Ba5Bi2OSe in P4/mmm, No. 123 by AM05 → volume 37.4 Å³/atom
Hg3MgTe4 in R3m, No. 160 by PBEsol → volume 34.3 Å³/atom
Pt5PdZn4 in P4/mmm, No. 123 by r2SCAN → volume 14.4 Å³/atom
Cu2SnTe3 in Imm2, at 2 GPa by PET-OMat-S (machine-learned potential) → volume 28.3 Å³/atom